DFT results

| compound | symmetry | theory | result |
|---|---|---|---|
| Ni2CuIn2 | P-3m1 | PBEsol+DMFT | largest lasting moment of a d shell in the paramagnet 0.063 μB; largest instantaneous moment of a d shell 0.959 μB; mass enhancement of the quasiparticles 1.261 |
| Fe3Au8 | C2/m | PBEsol+DMFT | largest lasting moment of a d shell in the paramagnet 2.793 μB; largest instantaneous moment of a d shell 2.889 μB |
| MgMn2NbO6 | P1 | PBEsol+DMFT | largest lasting moment of a d shell in the paramagnet 4.805 μB; largest instantaneous moment of a d shell 4.825 μB |
| SrMnGa | P4/nmm | PBEsol+DMFT | largest lasting moment of a d shell in the paramagnet 3.249 μB; largest instantaneous moment of a d shell 3.457 μB |